First-principles data

r²SCAN+D3(BJ) predicts that a sheet of MoSe2 (space group P21/m) (2 layers) has a nearest-neighbor distance averaged over all atoms of 2.535 Å, a thickness between the outermost atoms of 10.15 Å and a mean spacing of neighbouring layers of 6.435 Å.
LAK predicts that tetragonal Cu<sub>3</sub>AsSe<sub>4</sub> (space group No. 121) has a N(E) within ~0.4 eV of E<sub>F</sub> of 0.310 states/eV per atom.
PBE gives L10 PdPt(101) (slab thickness = 4.6 Å) a nearest-neighbor distance averaged over all atoms of 2.714 Å, a distance between the top and bottom atomic planes of the slab of 2.453 Å and a shortest nearest-neighbor distance of 2.662 Å.
BLYP predicts that NiAs-type CrSe(10-10) (slab thickness = 9.8 Å) (remark: not the ground state) has a net magnetization of 1.99 μ_B/atom.
PBE predicts that the (11-20) surface of AuCu3 (space group R-3m) (4.0 Å film) (remark: doubtful: it includes the strain energy of another functional's geometry) has an E<sub>surf</sub> of 1.53 J/m².
SevenNet-0+D3(BJ) (machine-learned potential) predicts that a neutral Te-on-Se antisite defect (site 3 of 3) in rhombohedral In<sub>2</sub>Ga<sub>2</sub>Se<sub>3</sub>Te (space group No. 160) (32-atom supercell, referenced to the pure elements) has a ΔE<sub>f</sub> of 0.39 eV.
PBE predicts that zinc blende CdS(110) (space group No. 216) (slab thickness = 4.1 Å) has an E<sub>surf</sub> of 0.28 J/m².
PBEsol predicts that orthorhombic YScB<sub>4</sub> (space group No. 47) has a N(E) within ~0.4 eV of E<sub>F</sub> of 0.323 states/eV per atom and an energy of mixing ΔE<sub>mix</sub> (reference states: ScB<sub>2</sub> and YB<sub>2</sub>, both in space group P6/mmm) of 29.23 meV/atom.